Computed values

Calculations on Co1 Ni1 O2 (R3̄m, #166) with PBE yield a unit cell dimension a of 2.912 Å, a lattice parameter c of 15.14 Å, a mass per unit volume of 6.702 g/cc, an average nearest-neighbor distance of 2.095 Å, a minimum first-shell distance around Co of 2.117 Å and a longest Co–X distance (X = first-shell neighbor) of 2.117 Å.